Computed values

crystal; space group; system; functional; remark; result
Ni2InSn; Pmm2; neutral Sn vacancy (site 1 of 3), 24-atom cell, from the pure elements; r2SCAN meta-GGA; -; defect formation energy 2.45 eV
Br4K2Te; I4/mmm, no. 139; -; AM05; -; mean electron mass 0.63 m_e
Br2ClHK4; P2/m, no. 10; Se_Cl, 1 in 4; r2SCAN meta-GGA; -; substitution energy 3.35 eV
SrCO3 (strontium carbonate); Imm2, no. 44; Vac_O^{0} (4-fold site), 30-atom cell; r2SCAN meta-GGA; -; "theoretical widest gap near the Fermi level 3.368 eV; theoretical gap between filled and empty levels 3.368 eV"
Al5As7In3P; R3m, no. 160; -; r2SCAN meta-GGA; -; "lattice constant a 4.105 Å; lattice constant c 80.78 Å"
Pd2W; I4/mmm, no. 139; -; GGA-PBEsol; -; "elastic constant C33 353.9 GPa; elastic constant C44 125.8 GPa; Poisson's ratio (Hill average) 0.312"
ZnGeO3; Pnma; (001) surface, 7.5 Å film; PET-OMAD-S (machine-learned potential); -; surface energy 1.25 J/m2
Ti5Si; R32; neutral Si vacancy, 24-atom cell; HSE06 hybrid DFT; -; density of states within about 0.4 eV of the Fermi level 0.590 states/eV per atom
Ti2V4W3; P-3m1, no. 164; (11-20) slab, 8.7 Å film; HSE06 hybrid DFT; doubtful: it includes the strain energy of another functional's geometry; surface energy 2.72 J/m2
Ca2SnO4 (calcium orthostannate); Pbam, no. 55; Mg_Ca, 1 in 8; PET-OMAD-S (machine-learned potential); -; substitution energy 1.29 eV
As5Cu6Sr2; I4/mmm, no. 139; (101) slab, 4.1 Å film; r2SCAN meta-GGA; -; density of states within about 0.2 eV of the Fermi level 0.245 states/eV per atom
copper molybdate-III; -; (010) slab, 14.5 Å film; HSE06 hybrid DFT; "not the ground state; doubtful: two programs disagree under PBEsol"; net moment 0.17 μB/atom